Calculated properties

compound, space group, theory, remark, ratio of bulk modulus to shear modulus, speed of sound (longitudinal) [km/s], transverse elastic wave velocity vt [km/s], Debye sound velocity vD [km/s], Debye temperature θD [K], minimum phonon thermal conductivity [W/m-K]
Ti3Cu4Ga4, "Immm, no. 71", DFT (r2SCAN), "metallic, and in good metals electrons carry most of the heat", 1.71, 5.74, 3.29, 3.65, 449, 1.2
SrMg4Ga2, Cmmm, DFT (r2SCAN), "metallic, and in good metals electrons carry most of the heat", 1.45, 5.02, 3.01, 3.33, 345, 0.74
plutonium sesquicarbide, "I-43d, no. 220", DFT (r2SCAN), "metallic, and in good metals electrons carry most of the heat", 1.45, 4.25, 2.55, 2.82, 347, 0.89
Ni(NO3)2·2H2O, "P21/c, no. 14", r2SCAN+U+rVV10, -, 1.55, 4.80, 2.83, 3.13, 448, 1.3